DFT results

With HSE06 ΔSCF on HSE06+D3(BJ) geometries, we obtain for the mean line of the regular Se atoms inside the monolayer WSe2 in a stack of h-BN on monolayer WSe2 (remark: one small model of the interface) a difference of the Se 3d binding energy from that of gaseous H2Se (the solid's counted from the valence band maximum of monolayer WSe2, and the gas's from the vacuum level) of -8.40 eV.

Calculations on the mean line of the regular Se atoms inside the monolayer WSe2 in a stack of monolayer WSe2 capped with amorphous Al2O3 with PBEsol ΔSCF on HSE06+D3(BJ) geometries (remark: one small model of the interface) yield a difference of the Se 3d binding energy from that of gaseous H2Se (the solid's counted from the valence band maximum of monolayer WSe2, and the gas's from the vacuum level) of -8.04 eV.